Calculated properties

[HSE06] Ba2AgIn2 [C2/m], Cd substituting for In (3-fold site), 1 in 12: energy of substitution = 0.37 eV
[PBEsol] Zn2HgTe3 [Pm], Sb at the Zn position (site 4 of 4), sublattice concentration 1/8 (remark: doubtful): energy of substitution = 2.27 eV
[r²SCAN] Ag2BaSiSe2Te2 [C2], As at the Se position, sublattice concentration 1/8: energy of substitution = 1.46 eV
[rev-vdW-DF2] GaInSc2N4 [Pmmm], C at the N position (next to 2 Ga and 4 Sc), sublattice concentration 1/16 (remark: doubtful: it includes the strain energy of another functional's geometry): energy of substitution = 3.86 eV
[r²SCAN] chalcopyrite silver aluminium diselenide, Zr at the Al position, sublattice concentration 1/10: energy of substitution = 0.21 eV
[WC] Sc5Ge3 [P63/mcm], Lu at the Sc position (8-fold site), sublattice concentration 1/20 (remark: doubtful: it includes the strain energy of another functional's geometry): energy of substitution = 0.33 eV
[HSE06] chalcopyrite magnesium silicon arsenide, Cu at the Mg position, sublattice concentration 1/16 (remark: doubtful: it includes the strain energy of another functional's geometry): energy of substitution = 1.89 eV
[r²SCAN] Ba7Ca [Fm-3m], Hf substituting for Ca, 1 in 4 (remark: doubtful: a missing or small moment may come from starting with too little spin, or none): energy of substitution = 3.22 eV